First-principles data

Within scalar-relativistic r2SCAN, a free pair of neutral krypton and xenon atoms (b = 0 trajectory on the lowest electronic state found, as a function of relative translational energy) (remark: this method missed its lab check on noble gases' repulsion below 80 eV) is found to have a r_min at 1000 eV of 0.696 Å and a r_min at 3000 eV of 0.4876 Å.
Within optB88-vdW//r2SCAN+rVV10, the reaction [C5H8O2]H* + RuO4 → [C5H8O2]ORuO2(OH)* at a full inhibitor layer of pivalic acid (bound by tBuCOOH + NH2* → C5H9O2* + NH3; 3.4 per nm²) on amorphous Si3N4 with surface densities of 4.3 NH2 and 4.3 NH per nm² (1.16 nm² supercell) (remark: not checked against measurements; an unconfirmed saddle; its edge-sharing tetrahedra may be unusually reactive; one patch of a glass that a learned potential made; the slab has a lower form) is found to have an ETS relative to the separated reactants of 0.89 eV.